First-principles data

KNaNdNbO5 (space group #129) | DFT-HSE06 | ε_inf 3.20 | refractive index (RI) 1.79 | birefringence Δn 0.048 | sub-bandgap reflectance 0.080 | electronic contribution to the polarizability 13.7 Å³ per formula unit
TlInS2-III (space group P63/mmc), at 300 K | DFT-r2SCAN | single-grain lattice thermal conductivity κ_l (a axis, 100 nm grain) 1.2 W/m-K | b-axis κ_ph within one 100 nm crystallite 1.2 W/m-K | single-grain lattice thermal conductivity κ_l (c axis, 100 nm grain) 0.74 W/m-K